DFT results

Calculations on rhombohedral Ag₂TaNbO₆ (R3, rhombohedral) (at 6 GPa) with PBE yield an atomic volume of 12 Å^3/atom.